First-principles data

At the DFT-r2SCAN level, Ge1 O8 Y4 (space group Pnma) (T/K = 300) shows an intragranular κ_lat along the a axis (grain size 100 nm) of 2.0 W/m-K, a lattice thermal conductivity along the b axis within a single 100 nm grain of 3.4 W/m-K and a κ_L ∥ c (within one 100 nm grain) of 3.3 W/m-K.

According to DFT-r2SCAN, Ir2 S3 (space group Pbcn) (T/K = 300) has a frequency at which the normalised accumulated lattice thermal conductivity for 100 nm crystallites reaches 50% of 95 cm-1 and a frequency at which the normalised accumulated lattice thermal conductivity for 100 nm crystallites reaches 90% of 151 cm-1.